{"formula": "HfMoAl(011)", "sg": "Cmcm", "xc": "r2SCAN meta-GGA", "electron work function [eV]": 3.90}
{"formula": "GeNbTe6(201)", "sg": "C2/m", "xc": "r2SCAN+D4", "electron work function [eV]": 4.24}
{"formula": "ThWB4(131)", "sg": "Cmmm", "xc": "r2SCAN+rVV10", "electron work function [eV]": 3.81}
{"formula": "Zr4TaAl3", "sg": "I4/mcm", "case": "(211) surface", "xc": "r2SCAN meta-GGA", "electron work function [eV]": 3.42}
{"formula": "Ti4C3(20-1)", "sg": "C2/m", "xc": "r2SCAN+rVV10", "electron work function [eV]": 4.29}
{"formula": "ScZr2Si2(210)", "sg": "P4/mbm", "xc": "r2SCAN+rVV10", "electron work function [eV]": 3.26}
{"formula": "LiPdAl2", "sg": "Fm-3m", "case": "(110) surface", "xc": "DFT (PBEsol)", "electron work function [eV]": 3.80}
{"formula": "Zr3Ru4In(11-26)", "sg": "R-3m", "xc": "r2SCAN meta-GGA", "electron work function [eV]": 3.71}
{"formula": "Tb2Ni2Al(011)", "sg": "Immm", "case": "NM calculation", "xc": "r2SCAN meta-GGA", "electron work function [eV]": 2.86}
{"formula": "Fe5Ni3(112)", "sg": "P4/mmm", "xc": "r2SCAN meta-GGA", "electron work function [eV]": 4.95}
{"formula": "Ni6InSi", "sg": "P4/mmm", "case": "(112) surface", "xc": "r2SCAN meta-GGA", "electron work function [eV]": 4.76}
{"formula": "Zr13Zn2", "sg": "P-1", "case": "(11-2) surface", "xc": "r2SCAN meta-GGA", "electron work function [eV]": 4.03}
{"formula": "LuAgSb2(113)", "sg": "P4/nmm", "xc": "r2SCAN meta-GGA", "electron work function [eV]": 4.50}
{"formula": "LaCuSb2(101)", "sg": "P4/nmm", "xc": "r2SCAN meta-GGA", "electron work function [eV]": 4.30}
{"formula": "Mn2FeAl3(102)", "sg": "P4/mmm", "xc": "r2SCAN meta-GGA", "electron work function [eV]": 4.41}
{"formula": "ScZr2Sn", "sg": "Cmcm", "case": "(110) surface", "xc": "r2SCAN meta-GGA", "electron work function [eV]": 4.05}